According to r²SCAN shifted to the HSE06 gap, LuSc3(BO3)4 (space group P-1) has a RI at 589 nm (vibration direction 30° from b) of 1.78, a RI at 589 nm (vibration direction 7° from a) of 1.85 and a refractive index n for 589 nm light polarised at 45° to the c axis of 1.85.

According to r²SCAN, Hf3O3N2 (space group Cmcm) has an electric field gradient Vzz at N of 0.74 ×10²¹ V/m², an asymmetry parameter of the electric field gradient at N of 0.37, a magnitude of CQ(N) of 0.364 MHz and a max. NQR freq. (N) of 0.307 MHz.